First-principles data

1. a-In–Ga–Zn–O with cation ratio In:Ga:Zn = 2:1:3, O atom (of a hydroxyl; neighbours Zn at 2.01 Å (which has 4 O), Ga at 2.19 Å (5 O), In at 2.21 Å (6 O); H at 0.980 Å; 0.98 Å from the defect) at interstitial H (charge +1; as a hydroxyl; nearest metals Zn at 2.3 Å, In at 2.3 Å, Zn at 2.4 Å, Ga at 2.7 Å and Zn at 3.0 Å), spectral broadening 1 eV, measured ZnO peak used as the energy calibration standard: r2SCAN with half a core hole (remark: such values missed their lab check; a learned potential made the glass) O K-edge absorption onset at a cross section of 0.25 Mb 533.42 eV, O K-edge XAS centroid (528–548 eV) 540.24 eV, photon energy of the 1st of 2 absorption maxima at the oxygen K edge 536.1 eV, energy position of oxygen K-edge XANES peak 2 of 2 541.7 eV
2. (100) surface of HfF<sub>4</sub>, reaction Hf* + 4 F* + N2H4(g) → Hf vacancy + HfF4(N2H4)(g) at a top Hf atom (originally bonded to 6 F), periodic surface cell, 1.52 nm² in area: ωB97M-V//r2SCAN+rVV10 (remark: not checked against measurements) overall reaction energy, normalized per atom removed 2.57 eV
3. bilayer of SnSSe (S-Sn-Se from the bottom) sliding from AbC AcB to AbC BaC stacking, site letters run upward through the stack, cations lowercase and anions uppercase: rev-vdW-DF2 (remark: not checked against measurements) cell parameter a (kept at the isolated-layer value) 3.758 Å, change in the electrostatic potential jump, upper minus lower vacuum -71.8 mV, switchable P_2D (half the absolute change in vertical dipole per area) 0.318 pC/m
4. sulfur diffusion along the (11-24)[1-100] symmetric tilt grain boundary in hexagonal close-packed ruthenium: r²SCAN (remark: this method missed its lab check) E<sub>m</sub>(S_Ru–V_Ru) along [1-100] 2.20 eV, migration energy of the S interstitial or interstitialcy along [1-100] 2.05 eV, migration energy of the S interstitial or interstitialcy along [22-4-3] 1.96 eV
5. the gas-phase ligand exchange SiH(OCH3)3 + AlH3 → SiH2(OCH3)2 + AlH2(CH3O): CCSD(T)//ωB97X-D3(BJ) (remark: not checked against measurements) ΔH<sub>rxn</sub> at 298 K -18.2 kJ/mol
6. amorphous InGaO_x (In/Ga = 1/2), Ga atom (bonded to 4 O at 1.79 to 1.93 Å), pristine, quenched model 3: r2SCAN with semicore states (remark: such values missed their lab check; a learned potential made the glass) gallium-71 quadrupolar coupling C_Q 32.6 MHz
7. (111) surface of copper, initially bare, with 1.5 hydrogen atoms added per square nanometer, recoil ejection of Cu from the surface, surface-normal outward recoil, Cu with 9 Cu-Cu / 1 Cu-H bonds to the surface, 0.96 Å below the topmost atom, lateral cell 0.66 nm², 0 K: r2SCAN molecular dynamics (remark: not checked against measurements) estimated outward kinetic energy E<sub>k</sub> retained by CuH after ejection by a recoil of 4.851 eV 0.13 eV, estimated outward kinetic energy E<sub>k</sub> retained by CuH after ejection by a recoil of 7.049 eV 2.34 eV
8. hydroxyl-covered monoclinic HfO<sub>2</sub>(-111) with OH densities of 2.3 nm⁻² (terminal) and 2.3 nm⁻² (bridging), O atom (in C4H13N2OZr; bonded to H and Zr) of the adsorbed product of the step O-Zr(NMe2)3* + H2O → O-Zr(NMe2)2(OH)* + HNMe2 (earlier: Zr(NMe2)4 binds at O-H and loses NMe2 as HNMe2), at a coverage of 0.76/nm²: r2SCAN+rVV10 (remark: the product may have lower forms) bond distance R(O–H) 0.95 Å, bond distance R(O–Zr) 1.96 Å, vertical offset Δz from the highest non-H atom of the pre-adsorption surface 2.8 Å